With r2SCAN, we obtain for BaHgS2 (space group Pmc21) (temperature: 50) a largest eigenvalue of κ_lat (r2SCAN, phonon BTE, T = 50 K) of 11.11 W m-1 K-1, an isotropic average of the lattice thermal conductivity tensor at 50 K without isotopic disorder (phonon Boltzmann equation, r2SCAN meta-GGA) of 8.49 W m-1 K-1, a four-phonon contribution to the total scattering rate of heat-carrying phonons at 50 K (BTE, r2SCAN) of 2.7 %, a phonon mean free path at 50% cumulative lattice thermal conductivity at 50 K (BTE, r2SCAN) of 233.1 nm, a r2SCAN phonon thermal conductivity in the a direction at 50 K from Boltzmann transport theory of 11.11 W m-1 K-1 and a κL along b at 50 K (r2SCAN, phonon BTE) of 5.59 W m-1 K-1.